Calculated properties

crystal & symmetry & method & result \\
\hline
CuFeCr$_4$Se$_8$ & F-43m & r²SCAN & free path beyond which half of the heat is carried at 300 K by the Boltzmann equation in r2SCAN 148.8 nm; share of the heat-carrying phonons' scattering that is by four-phonon collisions at 300 K by the Boltzmann equation in r2SCAN 5.6 % \\
Y$_2$Sc$_2$Ga$_2$O & I4/mmm & r²SCAN & free path beyond which half of the heat is carried at 300 K by the Boltzmann equation in r2SCAN 41.4 nm; share of the heat-carrying phonons' scattering that is by four-phonon collisions at 300 K by the Boltzmann equation in r2SCAN 9.0 % \\
Ag$_3$SnTe$_4$ & I-42m & r2SCAN+rVV10 & free path beyond which half of the heat is carried at 300 K by the Boltzmann equation in r2SCAN 47.3 nm; share of the heat-carrying phonons' scattering that is by four-phonon collisions at 300 K by the Boltzmann equation in r2SCAN 33.5 % \\
Mn$_5$CrO$_8$ & C2/m & r²SCAN & free path beyond which half of the heat is carried at 300 K by the Boltzmann equation in r2SCAN 63.6 nm; share of the heat-carrying phonons' scattering that is by four-phonon collisions at 300 K by the Boltzmann equation in r2SCAN 4.5 % \\
langasite-type Ba$_3$Fe$_3$TaSi$_2$O$_{14}$ & - & r²SCAN & free path beyond which half of the heat is carried at 300 K by the Boltzmann equation in r2SCAN 29.3 nm; share of the heat-carrying phonons' scattering that is by four-phonon collisions at 300 K by the Boltzmann equation in r2SCAN 8.1 % \\
HgSnAs$_2$ & I-42d & r2SCAN+rVV10 & free path beyond which half of the heat is carried at 300 K by the Boltzmann equation in r2SCAN 11.4 nm; share of the heat-carrying phonons' scattering that is by four-phonon collisions at 300 K by the Boltzmann equation in r2SCAN 38.3 % \\
Ho$_2$C$_2$Te & C2/c & r²SCAN & free path beyond which half of the heat is carried at 300 K by the Boltzmann equation in r2SCAN 10.8 nm; share of the heat-carrying phonons' scattering that is by four-phonon collisions at 300 K by the Boltzmann equation in r2SCAN 11.1 % \\
Th6PdC4 & Cmcm & r²SCAN & free path beyond which half of the heat is carried at 300 K by the Boltzmann equation in r2SCAN 21.3 nm; share of the heat-carrying phonons' scattering that is by four-phonon collisions at 300 K by the Boltzmann equation in r2SCAN 8.0 % \\
CaLaFeTaO6 & Pc & r²SCAN & free path beyond which half of the heat is carried at 300 K by the Boltzmann equation in r2SCAN 30.5 nm; share of the heat-carrying phonons' scattering that is by four-phonon collisions at 300 K by the Boltzmann equation in r2SCAN 5.0 % \\
Er$_2$CuGe$_4$O$_{12}$ & P-1 & r²SCAN & free path beyond which half of the heat is carried at 300 K by the Boltzmann equation in r2SCAN 33.6 nm; share of the heat-carrying phonons' scattering that is by four-phonon collisions at 300 K by the Boltzmann equation in r2SCAN 13.7 % \\
Cu$_2$TcBr$_6$ & R-3 & r2SCAN+rVV10 & free path beyond which half of the heat is carried at 300 K by the Boltzmann equation in r2SCAN 15.4 nm; share of the heat-carrying phonons' scattering that is by four-phonon collisions at 300 K by the Boltzmann equation in r2SCAN 19.0 % \\
Ca$_3$Ta$_2$O$_8$ & I4$_1$/a & r²SCAN & free path beyond which half of the heat is carried at 300 K by the Boltzmann equation in r2SCAN 18.5 nm; mean lattice thermal conductivity with one isotope of each element at 300 K by the Boltzmann equation in r2SCAN 2.00 W/(m K); share of the heat-carrying phonons' scattering that is by four-phonon collisions at 300 K by the Boltzmann equation in r2SCAN 6.4 % \\